formula & symmetry & functional & remark & result \\
\hline
CdSe (10$\bar{1}$0) [P6$_{3}$mc] deposited on Zn$_{2}$SiO$_{4}$ (21$\bar{3}$1) [R$\bar{3}$] & - & r2SCAN+rVV10 & - & work per unit area to separate the interface into two free surfaces 0.872 J/m²; minimum atom–atom distance between film and substrate 2.17 Å; interface dipole -0.603 eV \\
SnF$_{4}$ (001) [I4/mmm]/PtF$_{4}$ (010) [Fdd2] interface, coincidence cell 2 & - & r2SCAN+rVV10 with HSE06 band edges & - & VBO (SnF$_{4}$ relative to PtF$_{4}$) -2.00 eV; CBO (SnF$_{4}$ relative to PtF$_{4}$) 0.239 eV \\
film of Ag (111) [Fm$\bar{3}$m] on Ba$_{5}$Nb$_{4}$O$_{15}$ (0001) [P$\bar{3}$m1] & - & r2SCAN+rVV10 with HSE06 band edges & this method failed a lab check: a barrier's change between two metals on one substrate & Schottky barrier to the conduction band 0.512 eV; Schottky barrier to the valence band 3.59 eV \\
β-Al0.5In0.25Ga1.25O3/β-Al1.5In0.25Ga0.25O3 on β-Ga2O3(001) & - & a dielectric-dependent hybrid+SOC & - & CBO (β-Al$_{1.5}$In$_{0.25}$Ga$_{0.25}$O$_{3}$ relative to β-Al$_{0.5}$In$_{0.25}$Ga$_{1.25}$O$_{3}$) 0.669 eV; theoretical E$_{g}$(β-Al$_{0.5}$In$_{0.25}$Ga$_{1.25}$O$_{3}$) 5.16 eV; theoretical E$_{g}$(β-Al$_{1.5}$In$_{0.25}$Ga$_{0.25}$O$_{3}$) 6.21 eV \\
Fm-3m Ag(100) on Fm-3m BaO(100), fit 2 & - & r2SCAN+rVV10 & - & minimum atom–atom distance between film and substrate 2.68 Å; interface dipole 2.30 eV \\
V$_{2}$AlC (0001) [P6$_{3}$/mmc] deposited on Si$_{3}$N$_{4}$ (0001) [P6$_{3}$/m] & - & r2SCAN+rVV10 & this method failed a lab check: work of separation & work per unit area to separate the interface into two free surfaces 4.35 J/m² \\
YBe2C4 & Cmcm & DFT-PBEsol & - & ρ 3.04 g/cm³; ΔE vs. competing phases 567 meV atom⁻¹; density of states at the Fermi energy 0.30 per eV per atom \\
MgTiO$_{3}$ (01$\bar{1}$2) [R$\bar{3}$]/Ga$_{2}$O$_{3}$ (01$\bar{1}$2) [R$\bar{3}$c] interface, coincidence cell 2 & - & r2SCAN+rVV10 with HSE06 band edges & - & VBO (MgTiO$_{3}$ relative to Ga$_{2}$O$_{3}$) -0.232 eV; CBO (MgTiO$_{3}$ relative to Ga$_{2}$O$_{3}$) 0.399 eV \\